Au2GaSb [I-42d, tetragonal], (110) facet, 9.6 Å thick film
functional: r²SCAN
electronic density of states near the Fermi level (within about 0.2 eV): 0.418 states/eV per atom

Ti2Ag [I4/mmm, tetragonal], substitutional Cd impurity at the Ti site, substituted fraction x = 1/18
functional: r²SCAN
unit-cell parameter a: 2.932 angstrom
c-axis lattice parameter: 12.00 angstrom
⟨dNN⟩ (dopant site, 12-fold coordination): 2.906 angstrom
change in average atomic volume: 0.611 %

Ag3AuS2 [Ibam, orthorhombic], (010) facet, 12.7 Å thick film
functional: HSE12+SOC
E_vac − E_CBM: 3.07 eV

Ti3SnO8 [P2, monoclinic], substitutional S impurity at the O site (site 2 of 4), substituted fraction x = 1/16
functional: r²SCAN
unit-cell parameter a: 4.701 angstrom
unit cell dimension b: 5.658 angstrom
c-axis lattice parameter: 5.036 angstrom
⟨dNN⟩ (dopant site, 3-fold coordination): 2.314 angstrom
change in average atomic volume: 4.671 %

ScAgZn2 [F-43m, cubic], (110) facet, 11.3 Å thick film
functional: MS-B86bl
theoretical energy band gap: 0.00 eV

Y3Sc2InN6 [Cm, monoclinic], substitutional C impurity at the N site (next to 2 In, 3 Sc and 1 Y), substituted fraction x = 1/12
functional: DFT-LDA
remark: doubtful: it includes the strain energy of another functional's geometry
substitution energy E_sub: 4.45 eV

Ca3Cu2Mn2As4 [P-3m1, trigonal], neutral Ca-site vacancy (12-fold site), 33-atom simulation cell, with respect to the elemental phases
functional: r²SCAN
defect formation energy: 3.79 eV

ScGaN2 [R-3m], (10-10) surface, 5.4 Å film
functional: GAM
theoretical energy band gap: 0.83 eV

Cd6Zn2SSe7 [P3m1], neutral S interstitial, 48-atom cell, from the pure elements
functional: r²SCAN+D3(BJ)-ATM
remark: doubtful: it includes the strain energy of another functional's geometry
defect formation energy: 0.78 eV

PbSnS2 [C2/m]
functional: r²SCAN
mean atomic volume: 25.6 Å3/atom

Zr5Pb3P [P63/mcm], neutral P vacancy, 36-atom cell, from the pure elements
functional: r²SCAN
defect formation energy: 2.51 eV

La2SnGe2 [P4/mbm], neutral La-on-Sn antisite, 30-atom cell
functional: r²SCAN
mean outward displacement of first-shell atoms from the defect site: -0.097 angstrom
maximum host-atom displacement: 0.177 angstrom

Cd4Hg4Se2TeS5 [Cm, monoclinic]
functional: Stillinger-Weber (force field)
mean atomic volume: 26.7 Å3/atom

In3Ga2Al3P8 [Pm, monoclinic], neutral P self-interstitial, 32-atom supercell
functional: DFT-LDA
remark: doubtful: the moment doesn't fit the electron count, so bands are partly filled on this k-mesh
net magnetic moment of the simulation cell (spin only): 0.860 Bohr magnetons
maximum local spin moment: 0.265 Bohr magnetons

InGa3Se3S [R3m, rhombohedral]
functional: r²SCAN+rVV10
theoretical largest Eg near the Fermi energy: 1.258 eV
theoretical HOMO-LUMO gap: 1.258 eV

Sc4Rh2PdZn [R-3m, rhombohedral], substitutional Ti impurity at the Sc site (next to 1 Pd, 4 Rh and 3 Zn), substituted fraction x = 1/16
functional: HSE
substitution energy E_sub: 0.70 eV

Zr6C5 [C2/m, monoclinic], (110) facet, 9.5 Å thick film
functional: HSE
theoretical energy band gap: 0.00 eV

ordered SnS1.75Te0.25 [Pm, monoclinic], neutral Sn-on-S antisite (site 4 of 7), 24-atom supercell
functional: r²SCAN+D3(BJ)
electronic density of states near the Fermi level (within about 0.4 eV): 0.204 states/eV per atom

ordered CoGa0.2Al0.8 [P4/mmm, tetragonal], (110) facet, 8.0 Å thick film
functional: vdW-DF3-opt2
workfunction: 5.10 eV

UTcC2 [Pnma, orthorhombic]
functional: WC
electronic density of states near the Fermi level (within about 0.4 eV): 1.233 states/eV per atom

SrCaSi2N2 [P2_1/m, monoclinic]
functional: GGA-PBEsol
formation energy from the elements: -0.84 eV/atom

AgInZrTe3 [P2_1/m, monoclinic], (010) facet, 8.2 Å thick film
functional: HISS
theoretical direct gap Eg,dir: 1.368 eV

CrIrAl2 [Fm-3m, cubic], neutral Cr-on-Ir antisite, 32-atom supercell
functional: GGA-PBEsol
electronic density of states near the Fermi level (within about 0.4 eV): 0.447 states/eV per atom
spin polarisation of the electronic states near the Fermi level: -41.32 %
net magnetic moment of the simulation cell (spin only): 24.27 Bohr magnetons
maximum local spin moment: 2.748 Bohr magnetons

Ag4In2SbAsSe8 [Cm]
functional: GGA-PBEsol
remark: doubtful
electron effective mass: 0.46 mₑ